First-principles data

formula, functional, remark, hole barrier from the lower sheet into the upper [eV]
1L-HgI2/1L-WSe2, r2SCAN+rVV10 with HSE06 band edges, this method failed a lab check: barrier for holes, 1.19
1L-ScOBr/1L-GaS, r2SCAN+rVV10 with HSE06 band edges, this method failed a lab check: barrier for holes, 1.30
BiOCl on SnS, r2SCAN+rVV10 with HSE06 band edges, this method failed a lab check: barrier for holes, 3.07
1L-WSSe/1L-MoTeS, r2SCAN+rVV10 with HSE06 band edges, this method failed a lab check: barrier for holes, -0.951
1L-WTeSe/1L-ZrS2, r2SCAN+rVV10 with HSE06 band edges, this method failed a lab check: barrier for holes, -1.49
1L-MoSi2N4/1L-BiITe, r2SCAN+rVV10 with HSE06 band edges, this method failed a lab check: barrier for holes, 0.228
Cu2WS4 on PtSe2, r2SCAN+rVV10 with HSE06 band edges, this method failed a lab check: barrier for holes, 0.465
1L-Mo0.5W0.5S2/1L-InSe, r2SCAN+rVV10 with HSE06 band edges, this method failed a lab check: barrier for holes, -0.368
1L-AlOCl/1L-SnSb2Te4, r2SCAN+rVV10 with HSE06 band edges, this method failed a lab check: barrier for holes, 3.93
1L-MoSi2N4/1L-MoSeS, r2SCAN+rVV10 with HSE06 band edges, this method failed a lab check: barrier for holes, -0.307
1L-MoSTe/1L-HfNI, r2SCAN+rVV10 with HSE06 band edges, this method failed a lab check: barrier for holes, -0.476
1L-ZnPS3/1L-SnSe2, r2SCAN+rVV10 with HSE06 band edges, this method failed a lab check: barrier for holes, 0.279
1L-CaFI/1L-WSeTe, r2SCAN+rVV10 with HSE06 band edges, this method failed a lab check: barrier for holes, 2.41
1L-GeBi2Te4/1L-CdI2, r2SCAN+rVV10 with HSE06 band edges, this method failed a lab check: barrier for holes, -1.33
1L-GaS/1L-Mo0.5W0.5Te2, r2SCAN+rVV10 with HSE06 band edges, this method failed a lab check: barrier for holes, 1.92
GaSe on HfS2, r2SCAN+rVV10 with HSE06 band edges, this method failed a lab check: barrier for holes, -0.533
1L-PtS2/1L-PtSeS, r2SCAN+rVV10 with HSE06 band edges, this method failed a lab check: barrier for holes, 0.185
1L-SnS2/1L-GeS, r2SCAN+rVV10 with HSE06 band edges, this method failed a lab check: barrier for holes, 1.77
1L-CdCl2/1L-WSTe, r2SCAN+rVV10 with HSE06 band edges, this method failed a lab check: barrier for holes, 4.33
ZrSeS on HfSeS, r2SCAN+rVV10 with HSE06 band edges, this method failed a lab check: barrier for holes, 0.102
1L-MoO3/1L-PbI2, r2SCAN+rVV10 with HSE06 band edges, "unreliable, as it has next to no gap; this method failed a lab check: barrier for holes", 2.36
PtSeS on HfSeS, r2SCAN+rVV10 with HSE06 band edges, this method failed a lab check: barrier for holes, 0.571
1L-HfSeS/1L-SnSe2, r2SCAN+rVV10 with HSE06 band edges, this method failed a lab check: barrier for holes, -0.367
1L-MgPSe3/1L-InSe, r2SCAN+rVV10 with HSE06 band edges, this method failed a lab check: barrier for holes, 0.143